Simulation summary

triclinic C7H11KO9S (No. 2)
functional: r²SCAN+rVV10
electron effective mass me* at 2° from a: 12 m₀

tetragonal KMnNa2S4 (No. 121)
functional: r²SCAN+rVV10
electron effective mass in the ab plane: 2.2 m₀
electron m* (∥ c): 4.2 m₀